| Formula | System | Functional | Remark | Segregation energy from a substitutional site in bulk Rh (negative if bound) [eV] |
|---|---|---|---|---|
| Pd at the Σ5 (210)[001] symmetric tilt grain boundary in fcc Rh | substituting for Rh 1.9 Å from the boundary plane, one solute atom per 0.81 nm² | r²SCAN | this method missed its lab check | -0.18 |